[vdW-DF3-opt2] BaCuScSe₃ (No. 12): calculated band gap = 0.34 eV
[r²SCAN+rVV10] K₂SiS₃ (No. 12): calculated band gap = 3.07 eV
[PBE0] RbAuF₄ (No. 140): calculated band gap = 5.66 eV
[HSE06] Cu₄TiTe₄ (No. 111): calculated band gap = 1.02 eV
[r²SCAN+rVV10] tetragonal spinel CuCr₂O₄: calculated band gap = 0.28 eV
[GW (G0W0 from r²SCAN)] CaMg₄ZnP₄ (No. 156), start: r²SCAN: calculated band gap = 2.37 eV
[HSEsol] NaSrBi (No. 189): calculated band gap = 0.79 eV
[r²SCAN+rVV10] LiAlTe₃ (No. 9): calculated band gap = 1.17 eV
[HSEsol] CsNa₃CdTe₃ (No. 25): calculated band gap = 1.42 eV
[r²SCANh] K2CuTaSe4 (Fddd): calculated band gap = 2.35 eV
[HSEsol] Cs₂AgAuBr₆ (No. 139): calculated band gap = 1.28 eV
[HSE06] MnF₃ (No. 15): calculated band gap = 3.46 eV
[r²SCAN+rVV10] Be2SiF8 (P-3m1): calculated band gap = 7.77 eV
[DD-r²SCANH with spin-orbit coupling] CsHfO₂F (No. 51): calculated band gap = 6.49 eV
[r2SCAN] Ra₄BiAsO (No. 129): calculated band gap = 0.42 eV
[HSE06] α-CdSO4 (Pmn21): calculated band gap = 5.26 eV
[r²SCAN+rVV10] Cs₂NbOF₅ (No. 107): calculated band gap = 5.01 eV
[r²SCAN+U] BaNi₂ThO₆ (No. 225): calculated band gap = 0.00 eV
[DD-r²SCANH with spin-orbit coupling] Tl₂PdCl₆ (No. 225): calculated band gap = 2.26 eV
[r²SCAN+rVV10] AcAgSe₂ (No. 140): calculated band gap = 0.70 eV
[HSE06] Na₂ZrS₃ (No. 12): calculated band gap = 2.71 eV
[r2SCAN] KNaMnO₂ (No. 66): calculated band gap = 1.36 eV
[HSE06] RbAg₅Se₃ (No. 125): calculated band gap = 0.00 eV
[r²SCAN+rVV10] RbAuSeO4 (P21/m): calculated band gap = 1.26 eV
[r2SCAN] BiB₂AsO₆ (No. 1): calculated band gap = 3.75 eV
[HSEsol] NaLi3Cl4 (Cmmm): calculated band gap = 7.30 eV
[PBE] Ba₂Ti₃V₂O₉ (No. 123): calculated band gap = 0.00 eV
[r²SCAN+rVV10] TlCu₃Br₄ (No. 121): calculated band gap = 1.20 eV
[r2SCAN] Zn₂W₃O₈ (No. 160): calculated band gap = 1.43 eV
[r²SCAN+U] Rb₄Co₃FeO₈ (No. 99): calculated band gap = 2.00 eV
[r²SCAN+rVV10] AgH4BO4 (C2): calculated band gap = 2.78 eV
[PBE] Mg₂PtSn (No. 216): calculated band gap = 0.00 eV